Computed values

Calculations on an O atom (bonded to 1 In, 2 Ga and 1 Zn; 3.81 Å from the defect) at interstitial H (charge +1; as a hydroxyl; nearest metals Ga at 2.5 Å, Ga at 2.6 Å, Ga at 2.6 Å, Ga at 3.1 Å and Ga at 3.2 Å) in amorphous In-Ga-Zn oxide (In:Ga:Zn = 1:4:1) with r2SCAN meta-GGA (remark: not checked against measurements; a learned potential made the glass; without the cell's charged background, about 0.2 eV higher per unit of positive charge; with the core hole its sign may differ) yield an initial-state O 1s binding energy relative to the average for oxygen in the defect-free film of 0.66 eV and a change in the atom's initial-state O 1s binding energy on introducing the defect of 0.19 eV.

With r2SCAN meta-GGA, we obtain for an O atom (bonded to 3 Ga; 3.39 Å from the defect) at interstitial H (charge -1; as a hydroxyl; nearest metals Ga at 2.6 Å, In at 2.7 Å, Ga at 2.8 Å, Ga at 2.9 Å and Ga at 3.2 Å) in amorphous ternary oxide containing indium and gallium in a mole ratio of 1 to 5 (remark: not checked against measurements; a learned potential made the glass; metals trap two of the electrons, and in HSE06 such forms are almost never as stable as charge +1; includes a lasting rearrangement of the glass; without the cell's charged background, about 0.2 eV higher per unit of positive charge; with the core hole its sign may differ) an initial-state O 1s binding energy relative to the average for oxygen in the defect-free film of 0.75 eV and a change in the atom's initial-state O 1s binding energy on introducing the defect of 0.07 eV.